Simulation summary

We ran r2SCAN+rVV10 on the band of the Mo-Cl stretch of Cl bonded to Mo (mixed with the motion of the slab's own bonds; one mode per cell) at the reacting site after the step MoO2Cl2 → MoO2Cl* + Cl* on p(2×2) asymmetric-dimer phase of bare Si(100) (A<sub>cell</sub> = 1.2 nm²) (remark: the product may have lower forms; less sure, as it couples to atoms that were held) and found that its harmonic normal-mode frequency is 388 cm^-1. When the band of the skeletal bend at Al bonded to six O (mixed with the Hf-O stretch of O bonded to three Al and Hf; antisymmetric Al-O stretch of O bonded to three Al and Hf; one mode per cell) at the reacting site after the step HfCl4 → HfCl3* + Cl* on clean (0001) face of α-phase Al<sub>2</sub>O<sub>3</sub> (A<sub>cell</sub> = 1.4 nm²) is calculated with PBEsol (remark: such values missed their lab check in r2SCAN+rVV10; the product may have lower forms), the harmonic normal-mode frequency is 743 cm^-1. We ran ωB97X-D3(BJ) on gaseous CHCl (name: chloromethylene) (remark: a ground state's spin is unsure) and found that its harmonic frequency ω_1 (of 3 modes, lowest first) is 856 cm^-1, its harmonic frequency ω_2 (of 3 modes, lowest first) is 1092 cm^-1 and its harmonic frequency ω_3 (of 3 modes, lowest first) is 2980 cm^-1. We ran rev-vdW-DF2 on the band of the Si-H stretch of SiH3 bonded to Si (the lower in wavenumber of 2 such; one mode per cell) at the reacting site after the step Si2H6(g) → Si2H5* + H* (at neighbouring atoms of two dimers in one row (bare Ge and bare Ge)) on adsorbate-free Ge(001)-(2x1) (A<sub>cell</sub> = 2.6 nm²) (remark: the product may have lower forms) and found that its harmonic normal-mode frequency is 2054 cm^-1.